Simulation summary

formula, system, functional, remark, result
"stepped Si(001)-(2×1) with rebonded SB steps, H-terminated except at the reaction site", "reaction Ge2H6(g) → GeH3* + GeH3* (dissociative adsorption) at two neighbouring rebonded atoms at a step's foot (bare Si and bare Si), surface cell area 4.73 nm²", transition-state theory on HSE06-D3(BJ)//r²SCAN+rVV10, r2SCAN+rVV10 missed its lab check on barriers, "base-10 logarithm of the per-site rate (s⁻¹, per free site) of barrier crossing from the gas at 1 Torr and 400 °C 3.1; base-10 logarithm of the per-site rate (s⁻¹, per free site) of barrier crossing from the gas at 1 Torr and 600 °C 2.8; base-10 logarithm of the per-site rate (s⁻¹, per free site) of barrier crossing from the gas at 1 Torr and 800 °C 2.6; base-10 logarithm of the per-site rate (s⁻¹, per free site) of barrier crossing from the gas at 1 Torr and 1000 °C 2.6; log10 of the surface reaction rate constant in s⁻¹, starting from the adsorbed state, at 400 °C 9.6; log10 of the surface reaction rate constant in s⁻¹, starting from the adsorbed state, at 600 °C 10.2"
OH-covered amorphous SiO2 (4.1 nm⁻²), "etch step (*O)SiF3 + HCl(g) → *OH + SiClF3(g) (HCl breaking the last Si-O back bond; once the site has reacted with 2 HF), site with one Si atom initially bonded to three F (1.57, 1.57, 1.57 Å) and one O (1.59 Å), 1.45 nm² surface cell", transition-state theory on RPBE//r²SCAN+rVV10, "r2SCAN+rVV10 missed its lab check on barriers; one patch of a glass that a learned potential made; one site of one small amorphous model; the surface is metastable, as it has a lower form", "log10 of the rate per empty site in s⁻¹ for gas-phase reactant at 1 Torr crossing the barrier at 25 °C -22.3; log10 of the rate per empty site in s⁻¹ for gas-phase reactant at 1 Torr crossing the barrier at 250 °C -11.9; log10 of the rate per empty site in s⁻¹ for gas-phase reactant at 1 Torr crossing the barrier at 600 °C -6.3; log10 of the surface reaction rate constant in s⁻¹ at 25 °C, from the adsorbed state -14.7"